Calculated properties

Calculations on a Zn atom (bonded to 4 O; 3.56 Å from the defect) at an O vacancy holding two H (charge 0; as two H on metals; the missing O was bonded to 1 In and 2 Ga; nearest metals Ga at 2.0 Å, Ga at 2.0 Å, In at 2.4 Å, Zn at 2.9 Å and Zn at 3.0 Å) in amorphous InGaZnO4 with HSE06 on r2SCAN geometries (remark: such values missed their lab check; a learned potential made the glass) yield a QCC C_Q for Zn-67 of 21.3 MHz.
Calculations on a Zn atom (neighbours O at 2.03, 2.08, 2.18 and 2.20 Å; H at 1.68 Å; nearest metal Zn at 2.94 Å; 1.68 Å from the defect) at interstitial H (charge -1; as H on metal; nearest metals Zn at 1.7 Å, In at 2.1 Å, Zn at 2.3 Å, Ga at 2.6 Å and In at 3.2 Å) in amorphous In-Ga-Zn oxide (In:Ga:Zn = 1:1:2) with DFT-r2SCAN (remark: such values missed their lab check; a learned potential made the glass; usually not the lowest form at this charge) yield a QCC C_Q for Zn-67 of 5.6 MHz and an asymmetry parameter η of the electric field gradient tensor of 0.53.
With LAK on r2SCAN geometries, we obtain for a Zn atom (neighbours O at 1.82, 1.89 and 1.89 Å; nearest metal Zn at 2.71 Å; 2.44 Å from the defect) at an O vacancy (charge +2; the missing O was bonded to 4 Zn; nearest metals Zn at 2.1 Å, Zn at 2.3 Å, Zn at 2.3 Å, Zn at 2.4 Å and Zn at 2.9 Å) in amorphous Ga-Zn oxide (Ga:Zn = 1:5) (remark: such values missed their lab check; a learned potential made the glass) a QCC C_Q for Zn-67 of 58.1 MHz and an asymmetry parameter η of the electric field gradient tensor of 0.39.
Calculations on a Zn atom (bonded to 3 O and 1 H; to 4 O without the defect; 1.70 Å from the defect) at interstitial H (charge -1; as H on metal; nearest metals Zn at 1.7 Å, Zn at 1.7 Å, Ga at 2.6 Å, Zn at 2.7 Å and Ga at 3.0 Å) in amorphous phase of In-Ga-Zn-O with 1:3:6 cation stoichiometry with LAK on r2SCAN geometries (remark: such values missed their lab check; a learned potential made the glass; usually not the lowest form at this charge; the sign means little, as η is near 1) yield a QCC C_Q for Zn-67 of -18.8 MHz.
With LAK on r2SCAN geometries, we obtain for a Zn atom (bonded to 4 O; 3.19 Å from the defect) at an O vacancy holding two H (charge +2; as one H on metal and a hydroxyl; the missing O was bonded to 1 In and 3 Zn; nearest metals Zn at 1.9 Å, Zn at 1.9 Å, In at 2.4 Å, Zn at 2.5 Å and Zn at 3.0 Å) in amorphous In-Zn-O with In:Zn = 1:3 (remark: such values missed their lab check; a learned potential made the glass) a QCC C_Q for Zn-67 of -24.1 MHz.
With LAK on r2SCAN geometries, we obtain for a Zn atom (bonded to 4 O; 2.55 Å from the defect) at an O vacancy holding two H (charge +2; as one H on metal and a hydroxyl; the missing O was bonded to 1 Ga and 2 Zn; nearest metals Ga at 1.8 Å, Zn at 1.9 Å, Zn at 2.9 Å, Ga at 3.3 Å and Zn at 3.4 Å) in amorphous phase of In-Ga-Zn-O with 1:1:4 cation stoichiometry (remark: such values missed their lab check; a learned potential made the glass; the sign means little, as η is near 1) a QCC C_Q for Zn-67 of -17.7 MHz.
With r2SCAN with semicore states, we obtain for a Zn atom (bonded to 4 O at 1.93 to 2.04 Å) (the higher in coupling of 2 such) in amorphous phase of In-Ga-Zn-O with 5:1:3 cation stoichiometry (no defects, quench #3) (remark: such values missed their lab check; a learned potential made the glass) a QCC C_Q for Zn-67 of 21.3 MHz.
With LAK on r2SCAN geometries, we obtain for a Zn atom (bonded to 4 O at 1.96 to 2.02 Å) in amorphous phase of In-Ga-Zn-O with 3:1:2 cation stoichiometry (no defects, quench #1) (remark: such values missed their lab check; a learned potential made the glass) a QCC C_Q for Zn-67 of -7.9 MHz.
Calculations on a Zn atom (bonded to 4 O; 3.10 Å from the defect) at an O vacancy holding one H (charge -1; as H on metal; the missing O was bonded to 1 In, 1 Ga and 1 Zn; nearest metals Ga at 1.7 Å, In at 2.1 Å, Zn at 2.5 Å, Ga at 2.9 Å and Ga at 3.1 Å) in amorphous phase of In-Ga-Zn-O with 1:2:1 cation stoichiometry with HSE06 on r2SCAN geometries (remark: such values missed their lab check; a learned potential made the glass; it may ionize in a larger cell; metals trap two of the electrons, and in HSE06 such forms are almost never as stable as charge +1; the sign means little, as η is near 1) yield a QCC C_Q for Zn-67 of -19.4 MHz.
With DFT-r2SCAN, we obtain for a Zn atom (with a share of the trapped electrons; neighbours O at 1.94, 2.07 and 2.08 Å; nearest metal In at 2.78 Å; 2.22 Å from the defect) at an O vacancy holding one H (charge -1; as H on metal; the missing O was bonded to 2 In and 2 Zn; nearest metals In at 2.1 Å, Zn at 2.2 Å, Zn at 2.3 Å, In at 2.4 Å and In at 2.8 Å) in amorphous phase of In-Ga-Zn-O with 4:2:3 cation stoichiometry (remark: such values missed their lab check; a learned potential made the glass; it may ionize in a larger cell; metals trap two of the electrons, and in HSE06 such forms are almost never as stable as charge +1) a QCC C_Q for Zn-67 of 12.9 MHz and an asymmetry parameter η of the electric field gradient tensor of 0.89.
Calculations on a Zn atom (bonded to 4 O at 1.95 to 2.07 Å) in amorphous In-Ga-Zn oxide (In:Ga:Zn = 2:1:2) (defect-free, quenched sample 3) with LAK on r2SCAN geometries (remark: such values missed their lab check; a learned potential made the glass) yield a QCC C_Q for Zn-67 of 26.9 MHz.